Co2Pt (space group C2/m); DFT-HSE06; theoretical band gap: 0.00 eV
Ag3LiLu4Te8 (space group P-3m1); DFT-PBEsol; energy of mixing from LiLuTe2 and AgLuTe2 in the P-3m1 structure: 2.112 meV/atom
N3Sc2Y (100) (space group Cmcm), 11.4 Å thick film; DFT-PBEsol; theoretical smallest direct gap: 0.780 eV
AuMgZn2 (space group I-4m2); DFT-PBEsol; lowest optical phonon at the zone centre (negative if imaginary): 100.1 cm⁻¹
AuCu2 (001) (space group I41/amd), 11.5 Å thick film; DFT-PBEsol; density of states within about 0.2 eV of the Fermi level: 0.266 states/eV per atom
H3HoO3 (0001) (space group P63/m), 3.5 Å thick film; DFT-PBEsol; work function: 3.52 eV
Pt2Rh5 (space group I4/mmm), V_Rh^0 (site 2 of 3), 35-site supercell, μ_Rh at the Rh-rich limit; DFT-PBEsol; defect formation energy: 1.52 eV
Au5Hf3 (110) (space group P4/mmm), 4.9 Å thick film; DFT-PBEsol; surface energy: 1.42 J/m²
Pt4Si3Sr2 (100) (space group I-4m2), 8.3 Å thick film; DFT-HSE06 (remark: doubtful: it includes the strain energy of another functional's geometry); surface energy: 1.09 J/m²
HHoO (space group F-43m); DFT-r2SCAN; elastic constant C44: 74.97 GPa; largest spin moment on one atom: 3.931 μB; Poisson's ratio (Hill average): 0.257
HfScZn2 (space group P4/mmm), Zn_Hf^0, relative to the pure elements, supercell of 32 atoms; PET-OMat-S (machine-learned potential); defect formation energy: 0.37 eV
BrCs2Fe2I5 (space group Cm); DFT-PBEsol; mean distance from Br to its nearest neighbour: 2.430 Å; mean distance from I to its nearest neighbour: 2.589 Å